{"formula": "SnSc2Sb", "sg": "No. 63", "xc": "OFR2", "formation energy per atom [eV per atom]": -0.8}
{"formula": "ordered Mg2Zn0.5Hg0.5As2", "sg": "No. 156", "xc": "TPSS", "lowest photon energy hν with α ≥ 10 μm⁻¹ [eV]": 1.426, "optical reflectivity at a wavelength of 589 nm [%]": 44.41, "n(589 nm)": 4.427, "k at 589 nm": 1.550, "n(193 nm)": 0.909, "k at 193 nm": 2.360}
{"formula": "Sn3TiSe8", "case": "isolated sheet, uniaxial ΔL/L_0 = -0.75% along the in-plane direction orthogonal to a shortest lattice vector", "xc": "DFT-PBEsol", "near-Fermi-level density of states (DOS, window half-width ≈ 0.2 eV) [states/eV per atom]": 0.176, "energy relative to the unstrained structure [meV atom⁻¹]": 0.342, "σ_2D (uniaxial, tensile positive) [N/m]": -0.405}
{"formula": "In7AsSb6", "sg": "No. 119", "xc": "DFT-r2SCAN", "a-axis length [Å]": 4.599, "lattice constant c [Å]": 45.31, "crystallographic density D_x [g/cm³]": 5.577, "mean nearest-neighbor separation [Å]": 2.804}